Simulation summary

| Compound | Symmetry | Case | Method | Remark | Result |
|---|---|---|---|---|---|
| cubic Sc2O3 | Ia-3 | Zr on Sc's site next to a vacancy of O, in its lowest form at each charge | DD-r2SCAN | not checked against measurements | relaxation volume in charge state +1 with the Fermi level at the valence band maximum 1.6 Å³; Ω_rel for q = +1 with EF at the conduction-band minimum 2.9 Å³; (dE_f/dε_∥)_min over orientations, (001) biaxial strain, tension positive, q = +1, EF = E_VBM -35 meV/%; maximum dE_f/dε over defect orientations for biaxial tensile strain in the (001) plane, q = +1, EF at the VBM -9 meV/%; lowest slope of formation energy vs. tensile strain among defect orientations, uniaxial stress along [110], charge +1, Fermi level at the valence band maximum -16 meV/%; maximum strain derivative of the defect formation energy over orientations, uniaxial tension along [110], charge state +1, Fermi level at the VBM 3 meV/% |
| α-quartz GeO2 | - | Cu_i, in the lowest form on its migration path | DFT (PBEsol) | a rival form or path lies close; not checked against measurements | relaxation volume in charge state +2 with the Fermi level at the valence band maximum 5.2 Å³; Ω_rel for q = +2 with EF at the conduction-band minimum 15.2 Å³ |
| Ge | - | As_Ge–As_Ge, in its lowest form at each charge | hybrid DFT (HSE06) | the pair may not be bound | relaxation volume in charge state +2 with the Fermi level at the valence band maximum 6.1 Å³; Ω_rel for q = +2 with EF at the conduction-band minimum 22.4 Å³; dE_f/dε_∥ ((001) biaxial strain, tension positive, charge state +2, EF = E_VBM) -36 meV/%; dE^f/dε under [110] uniaxial tension, charge state +2, EF = EV -18 meV/% |
| Mg1 O1 | - | Na_Mg–B_Mg, in its lowest form at each charge | DFT (r2SCAN) | not checked against measurements | relaxation volume in charge state -1 with the Fermi level at the valence band maximum 6.7 Å³; Ω_rel for q = -1 with EF at the conduction-band minimum -3.1 Å³ |
| C-type Y2O3 | - | H_i–Ca_Y, in its lowest form at each charge | HSEsol | not checked against measurements | relaxation volume in charge state +1 with the Fermi level at the valence band maximum 5.5 Å³; Ω_rel for q = +1 with EF at the conduction-band minimum 9.8 Å³ |
| Hf1 O4 Si1 | #141 | vanadium interstitial defect, in the lowest form on its migration path | DFT (PBEsol) | not checked against measurements | relaxation volume in charge state +2 with the Fermi level at the valence band maximum 9.2 Å³; Ω_rel for q = +2 with EF at the conduction-band minimum 16.5 Å³ |
| anatase TiO2 | - | Ru_i, in the lowest form on its migration path | DFT (r2SCAN) | a rival form or path lies close; not checked against measurements | relaxation volume in charge state +4 with the Fermi level at the valence band maximum 17.2 Å³; Ω_rel for q = +4 with EF at the conduction-band minimum 15.0 Å³ |
| As1 Ga1 | - | O_As–Mg_Ga, in its lowest form at each charge | hybrid DFT (HSE06) | - | relaxation volume in charge state -1 with the Fermi level at the valence band maximum -12.8 Å³; Ω_rel for q = -1 with EF at the conduction-band minimum -31.7 Å³; (dE_f/dε_∥)_min over orientations, (001) biaxial strain, tension positive, q = -1, EF = E_VBM 42 meV/%; maximum dE_f/dε over defect orientations for biaxial tensile strain in the (001) plane, q = -1, EF at the VBM 114 meV/%; lowest slope of formation energy vs. tensile strain among defect orientations, uniaxial stress along [110], charge -1, Fermi level at the valence band maximum -16 meV/%; maximum strain derivative of the defect formation energy over orientations, uniaxial tension along [110], charge state -1, Fermi level at the VBM 84 meV/% |
| In1 P1 | - | Si_In–O_P, in its lowest form at each charge | DD-r2SCAN | - | relaxation volume ΔV_rel of the 0 charge state -33.4 Å³; (dE_f/dε_∥)_min over orientations, (001) biaxial strain, tension positive, q = 0 62 meV/%; upper bound over defect orientations of the formation energy change per unit tensile biaxial strain in the (001) plane, defect charge 0 281 meV/%; rate of change of the formation energy with uniaxial-stress tensile strain along [110], q = 0, lowest value over orientations -3 meV/%; highest slope of formation energy vs. tensile strain among defect orientations, uniaxial stress along [110], charge 0 161 meV/% |
| Ag | Fm-3m | Cu on Ag's site at the intrinsic stacking fault on (111) | r2SCAN (VASP) | - | V_rel (far from the fault) -5.2 Å³ |
| α-Al2O3 | #167 | Ca_Al–C_Al, in its lowest form at each charge | DD-r2SCAN | not checked against measurements | relaxation volume in charge state -2 with the Fermi level at the valence band maximum 16.8 Å³; Ω_rel for q = -2 with EF at the conduction-band minimum 0.7 Å³; dE_f/dε_∥ ((001) biaxial strain, tension positive, charge state -2, EF = E_VBM) -748 meV/%; lowest slope of formation energy vs. tensile strain among defect orientations, uniaxial stress along [100], charge -2, Fermi level at the valence band maximum -376 meV/%; maximum strain derivative of the defect formation energy over orientations, uniaxial tension along [100], charge state -2, Fermi level at the VBM -180 meV/% |
| cuprite (Cu2O) | - | Zn_Cu–Na_Cu, in its lowest form at each charge | DFT (r2SCAN) | not checked against measurements | relaxation volume in charge state -1 with the Fermi level at the valence band maximum 2.9 Å³; Ω_rel for q = -1 with EF at the conduction-band minimum 0.0 Å³; (dE_f/dε_∥)_min over orientations, (001) biaxial strain, tension positive, q = -1, EF = E_VBM -11 meV/%; maximum dE_f/dε over defect orientations for biaxial tensile strain in the (001) plane, q = -1, EF at the VBM -2 meV/%; lowest slope of formation energy vs. tensile strain among defect orientations, uniaxial stress along [110], charge -1, Fermi level at the valence band maximum -10 meV/%; maximum strain derivative of the defect formation energy over orientations, uniaxial tension along [110], charge state -1, Fermi level at the VBM 5 meV/% |